WC run on tetragonal PtCoFe2 (I4/mmm, tetragonal) finished: calculated band gap = 0.00 eV
GGA-PBEsol run on orthorhombic Cu2LaCaSi2Ge2 (Amm2, orthorhombic), (1+1) SL finished: calculated band gap = 0.00 eV
GGA-PBEsol run on cubic Y3AlC (Pm-3m, cubic) finished: calculated band gap = 0.00 eV
AM05 run on trigonal MoCs2I3Br3 (P3m1, trigonal), (1+1) SL finished: calculated band gap = 0.00 eV